Calculated properties

When a two-dimensional structure of SnTeS₄ [P2/m] (number of layers: 2) is calculated with r2SCAN+D3(BJ), the cleavage energy is 0.30 J/m2. We ran r2SCAN+rVV10 on a sheet of MoO2Cl2 [Cc] (2 layers) and found that its cleavage energy is 0.19 J/m2. We ran rVV10 on a sheet of PtNb2Te6 [C2/m] (2 layers) and found that its cleavage energy is 0.48 J/m2. When a two-dimensional structure of WMoS₂Se₂ [P2/m] (layer number N = 1) is calculated with rVV10, the cleavage energy is 0.46 J/m2. We ran r2SCAN+rVV10 on a two-dimensional structure of HfSTe [P2/m] (layer number N = 1) and found that its cleavage energy is 0.31 J/m2. We ran DFT (LDA) on a sheet of AlPSiS [P3m1] (3 layers) and found that its cleavage energy is 0.18 J/m2. When a two-dimensional structure of InSbTe₂ [P2₁/m] (number of layers: 2) is calculated with rVV10, the cleavage energy is 0.53 J/m2. When a sheet of SbSeCl [P21/m] (3 layers) is calculated with PET-OMat-S+D3(BJ) (machine-learned potential), the cleavage energy is 0.25 J/m2.